Computed values

We ran r2SCAN on LiGeBO₄ in I2₁2₁2₁ and found that its net magnetic moment μ is 0.00 μ_B/atom. We ran r²SCAN+rVV10 on Pr₂Li₇C in P4/nmm (remark: 4f moments left out) and found that its net magnetic moment μ is 0.00 μ_B/atom. When MoAgNaF₆ in P3̄1c is calculated with r²SCAN+U (remark: the magnetic order is undecided), the net magnetic moment μ is 0.22 μ_B/atom. When SrY2Si6 in I41/amd is calculated with r2SCAN, the net magnetic moment μ is 0.00 μ_B/atom. When BiZnLuO in P4/nmm is calculated with HSE06, the net magnetic moment μ is 0.00 μ_B/atom. We ran r2SCAN on Cu2ScF7 in I4/mmm and found that its net magnetic moment μ is 0.00 μ_B/atom. When CuMg₂La in Cmcm is calculated with r2SCAN, the net magnetic moment μ is 0.00 μ_B/atom. When MgWO4 in F-43m is calculated with HSE06, the net magnetic moment μ is 0.00 μ_B/atom. When PdOs₈W in Amm2 is calculated with r2SCAN, the net magnetic moment μ is 0.00 μ_B/atom. We ran PBE on RuCr₅B₄ in P4/m and found that its net magnetic moment μ is 0.00 μ_B/atom. When Bi₂MnGd₆ in P6̄2m is calculated with r2SCAN, the net magnetic moment μ is 4.90 μ_B/atom. When Mn₂HgO₄ in I4₁/amd is calculated with r²SCAN+U, the net magnetic moment μ is 0.00 μ_B/atom.